Task: estimate the r²SCAN+rVV10 with HSE06 band edges result for I-42d ZnGeAs2(101) on P63/mmc WS2(0001).
Answer: valence-band edge of the film above that of the substrate 0.55 eV and conduction-band edge of the film above that of the substrate 0.06 eV

Q: What does r²SCAN+rVV10 with HSE06 band edges give for hexagonal AlN(11-20) on top of orthorhombic FeP2(010)?
A: The valence-band edge of the film above that of the substrate is -1.64 eV and the conduction-band edge of the film above that of the substrate is 2.39 eV.

Task: estimate the r²SCAN+rVV10 with HSE06 band edges result for chalcopyrite AgAlTe2(101) on top of trigonal HfS2(0001).
Answer: valence-band edge of the film above that of the substrate 1.18 eV and conduction-band edge of the film above that of the substrate 1.30 eV

Task: estimate the r²SCAN+rVV10 with HSE06 band edges result for orthorhombic Te2SO7(010) on top of hexagonal CdSe(10-10).
Answer: valence-band edge of the film above that of the substrate -3.07 eV and conduction-band edge of the film above that of the substrate 0.30 eV

Q: What does r²SCAN+rVV10 with HSE06 band edges give for monoclinic ZnWO4(010) on top of 4H-CdBr2(0001) [4H polytype]?
A: The valence-band edge of the film above that of the substrate is -0.42 eV and the conduction-band edge of the film above that of the substrate is 0.04 eV.

Q: What does r²SCAN+rVV10 with HSE06 band edges give for P213 RuSi(110) on Fm-3m Rb2Se(110)?
A: The valence-band edge of the film above that of the substrate is 2.12 eV and the conduction-band edge of the film above that of the substrate is 0.18 eV.

Q: What does r²SCAN+rVV10 with HSE06 band edges give for cubic Lu2O3(110) on top of cubic AlAs(110)?
A: The valence-band edge of the film above that of the substrate is -2.36 eV and the conduction-band edge of the film above that of the substrate is 1.37 eV.

Task: estimate the r²SCAN+rVV10 with HSE06 band edges result for cubic AlP(110) on top of tetragonal InGaP2(100) [zincblende (110)], fit 2 (remark: not checked against measurements).
Answer: valence-band edge of the film above that of the substrate -0.87 eV and conduction-band edge of the film above that of the substrate -0.39 eV

Q: What does r²SCAN+rVV10 with HSE06 band edges give for monoclinic SrBi2O4(100) on top of rock-salt MgO(100)?
A: The valence-band edge of the film above that of the substrate is 0.63 eV and the conduction-band edge of the film above that of the substrate is -2.53 eV.

Q: What does r²SCAN+rVV10 with dielectric-dependent hybrid r²SCAN band edges give for cubic InAs(110) on top of tetragonal CdZnTe2(100) [zincblende (110)], fit 3 (remark: this method missed its lab check)?
A: The valence-band edge of the film above that of the substrate is 0.26 eV and the conduction-band edge of the film above that of the substrate is -1.26 eV.

Task: estimate the r²SCAN+rVV10 with HSE06 band edges result for tetragonal InGaAs2(100) [zincblende (110)] on top of cubic GeTe(110).
Answer: valence-band edge of the film above that of the substrate -0.64 eV and conduction-band edge of the film above that of the substrate -0.36 eV

Task: estimate the r²SCAN+rVV10 with HSE06 band edges result for orthorhombic RuAs2(010) on top of tetragonal ZnGeP2(101).
Answer: valence-band edge of the film above that of the substrate -0.23 eV and conduction-band edge of the film above that of the substrate -1.10 eV